DFT results

Formula & Symmetry & Case & Functional & Remark & d(Na–Cl) of the most stretched bond at shear strain γ = 14.9% [Å] & d(Na–Cl) of the most stretched bond at shear strain γ = 15.8% [Å] & d(Na–Cl) of the most stretched bond at shear strain γ = 16.6% [Å] & d(Na–Cl) of the most stretched bond at shear strain γ = 17.5% [Å] & d(Na–Cl) of the most stretched bond at shear strain γ = 18.4% [Å] & d(Na–Cl) of the most stretched bond at shear strain γ = 19.2% [Å] \\
\hline
NaCl & Fm-3m & under (110)[1-10] shear, all other stress components relaxed & DFT (r2SCAN) & past the first instability in r2SCAN & 3.075 & 3.095 & 3.115 & 3.135 & 3.155 & 3.176 \\